First-principles data

* TiRh, thin film exposing the (001) face, about 8 Å thick, with Ni for the outermost Rh: PBEsol nearest-neighbor distance averaged over all atoms 2.461 Å, height difference Δz between the highest and lowest atoms 6.470 Å, distance from a substituted site to the nearest host atom in the film 2.378 Å